Calculated properties

AgCoTa in Cmcm, orthorhombic, under uniaxial strain of +1.6% in the [010] direction, other dimensions fixed
functional: r²SCAN
density of states N(E) averaged over approximately EF ± 0.2 eV: 0.570 states/eV per atom
elastic strain energy: 2.164 meV/atom
stress along the uniaxial loading direction (positive for tension): 2.953 GPa

ZnCd3STe3 in P3m1
functional: HSE
E_f: -0.55 eV atom⁻¹

CuAu-ordered CuInS₂ in P4̄m2, tetragonal, (001)-plane biaxial strain: +1.6%
functional: GW (G₀W₀@HSE06)
calculated minimum vertical band gap: 0.934 eV
50th-percentile optical transition energy: 5.553 eV
experimental value: unstrained CuInS2 (chalcopyrite, I-42d): band gap 1.5 eV

C9H9NO2 in P-1, +1.2% biaxial strain in the (001) plane
functional: r2SCAN+D3(BJ)-ATM
calculated band gap Eg: 3.17 eV